{"formula": "MnZn", "sg": "#123", "xc": "DFT-PBEsol", "D(E) averaged from about 0.2 eV below to about 0.2 eV above EF [states/eV per atom]": 0.714, "⟨vF⟩ [10⁵ m/s]": 4.037, "spin polarisation in the vicinity of the Fermi level [%]": -40.93, "highest spin moment of any atom [Bohr magnetons]": 2.719, "experimental value": "Mn0.50Zn0.50 (alloy, β1, CsCl type, Pm-3m): ordered moment = 3.4 μB (for Mn, canted, total Mn moment, neutron diffraction)"}
{"formula": "Ga3Al2N4P", "sg": "R3m", "xc": "PET-OMAD-S (machine-learned potential)", "bulk modulus K [GPa]": 153}
{"formula": "Fe3Sn4", "sg": "#12", "xc": "PBEsol+DMFT", "long-time d-shell moment in the paramagnet (maximum over sites) [Bohr magnetons]": 1.314, "largest instantaneous d-shell moment m_inst [Bohr magnetons]": 2.091, "m*/m_band": 2.960}
{"formula": "Fe4CoNi2", "sg": "Fmm2", "case": "+3% biaxial strain in the (001) plane, other dimensions held", "xc": "DFT-r2SCAN", "D(E) averaged from about 0.2 eV below to about 0.2 eV above EF [states/eV per atom]": 0.739, "spin polarisation in the vicinity of the Fermi level [%]": -61.80, "highest spin moment of any atom [Bohr magnetons]": 3.002, "energy relative to the unstrained structure [meV per atom]": 26.67, "mean in-plane normal stress in the tension-positive convention [GPa]": 11.27}
{"formula": "Ga7N6Sb", "sg": "#160", "xc": "DFT-r2SCAN", "D(E) averaged from about 0.4 eV below to about 0.4 eV above EF [states/eV per atom]": 0.086}
{"formula": "germanium(IV) selenide", "sg": "#122", "case": "P = 4 GPa", "xc": "PET-MAD-S 1.6 (machine-learned potential)", "atomic volume [Å3/atom]": 24.0}
{"formula": "ScGe3O6H3", "sg": "#160", "case": "P = 1.5 GPa", "xc": "GLLB-SC", "calculated electronic band gap [eV]": 3.52}
{"formula": "Ti3Pt12Cu", "sg": "#123", "xc": "DFT-r2SCAN", "elastic stiffness c33 [GPa]": 351.6, "elastic stiffness c44 [GPa]": 126.5, "polycrystalline Poisson's ratio ν (Hill average)": 0.320, "longitudinal acoustic velocity (polycrystalline average) [km/s]": 4.686, "polycrystalline transverse sound velocity [km/s]": 2.411, "Debye characteristic temperature from elastic data [K]": 326.8}